Computed values

When SiHI₃* decomposition to SiI₃* + H* on the Si termination of C49-TiSi₂(021) in the a < c < b cell setting is calculated with RPBE//rev-vdW-DF2 (remark: the reactant is unbound in this method, so this means little), the activation energy from the adsorbed reactant is 0.13 eV.

We ran r²SCAN+rVV10//rev-vdW-DF2 on the reaction Hf(N(CH3)2)3(NH2)* → Hf(N(CH3)2)3* + NH2* on Hf/N-terminated HfN(100) (remark: the same calculation in rev-vdW-DF2 missed its lab check) and found that its activation energy from the adsorbed reactant is 1.23 eV.

When the bond scission of adsorbed CH₃NCCH that gives CH₂NCCH* and H* on ruthenium (101̄1) is calculated with RPBE//rev-vdW-DF2, the activation energy from the adsorbed reactant is 0.87 eV.

When the bond scission of adsorbed SiH₂N(CH₃)₂ that gives N(CH₃)₂* and SiH₂* on the Si-terminated (101̄2) surface of TaSi₂ is calculated with rev-vdW-DF2 (remark: this method missed its lab check; the barrier may be too low, as DFT didn't follow the whole path), the activation energy from the adsorbed reactant is 0.53 eV.

When the reaction COOH* → CO2* + H* on Ir(211) is calculated with r²SCAN+rVV10//rev-vdW-DF2 (remark: the same calculation in rev-vdW-DF2 missed its lab check), the activation energy from the adsorbed reactant is 1.09 eV.

We ran optB88-vdW//rev-vdW-DF2 on the dissociation of adsorbed BBB into adsorbed B2 and B on the Al/Ir-terminated IrAl(110) surface (remark: the same calculation in rev-vdW-DF2 missed its lab check) and found that its activation energy from the adsorbed reactant is 1.21 eV.

When the bond scission of adsorbed CH₃C that gives CH₂C* and H* on molybdenum (110) is calculated with r²SCAN+rVV10//rev-vdW-DF2 (remark: the same calculation in rev-vdW-DF2 missed its lab check), the activation energy from the adsorbed reactant is 0.55 eV.

When the elementary step CNH₂* + * → CNH* + H* on NiSi₂(111) with Si termination is calculated with optB88-vdW//rev-vdW-DF2 (remark: the same calculation in rev-vdW-DF2 missed its lab check), the activation energy from the adsorbed reactant is 0.89 eV.

We ran rev-vdW-DF2 on the reaction HF* → F* + H* on Ni/Si-terminated NiSi(010) (axes b < a < c) (remark: this method missed its lab check; the saddle is mainly another motion than the bond's breaking) and found that its activation energy from the adsorbed reactant is 0.06 eV and its transition-state level on the energy profile, with the gas-phase reactant as zero is -0.15 eV.

We ran RPBE//rev-vdW-DF2 on the dissociation of adsorbed AlClF₂ into adsorbed AlF₂ and Cl on the Al/Rh-terminated RhAl(110) surface and found that its activation energy from the adsorbed reactant is 0.24 eV and its transition-state level on the energy profile, with the gas-phase reactant as zero is -0.96 eV.

We ran RPBE//rev-vdW-DF2 on F–H bond scission of HF* to F* + H* over the Al termination of Al₃Ta(110) and found that its activation energy from the adsorbed reactant is 0.26 eV and its transition-state level on the energy profile, with the gas-phase reactant as zero is 0.09 eV.

We ran rev-vdW-DF2 on the reaction Ta(NH)Cl* → Ta(HCl)N* on N-terminated ε-TaN(10-11) (remark: this method missed its lab check; only an estimate, as no saddle converged) and found that its activation energy from the adsorbed reactant is 2.63 eV.

We ran optB88-vdW//rev-vdW-DF2 on the reaction SiBr2Cl* → SiBrCl* + Br* on Si-terminated ZrSi2(021) (axes c < a < b) (remark: the same calculation in rev-vdW-DF2 missed its lab check) and found that its activation energy from the adsorbed reactant is 0.17 eV.

We ran RPBE//rev-vdW-DF2 on the dissociation of adsorbed CH₃CH into adsorbed CH₂CH and H on the Co/Si-terminated CoSi₂(110) surface and found that its activation energy from the adsorbed reactant is 0.63 eV.

We ran r²SCAN+rVV10//rev-vdW-DF2 on the dissociation of adsorbed PH₂ into adsorbed PH and H on the Al/Co-terminated CoAl(110) surface (remark: the same calculation in rev-vdW-DF2 missed its lab check; the slab's lower magnetic state isn't used) and found that its activation energy from the adsorbed reactant is 0.32 eV.

We ran RPBE//rev-vdW-DF2 on Mo(CO)₂* → Mo(CO)* + CO* on the Si-terminated (101̄1) surface of hexagonal MoSi₂ (remark: the surface itself rearranges; only an estimate, as no saddle converged) and found that its activation energy from the adsorbed reactant is 0.57 eV.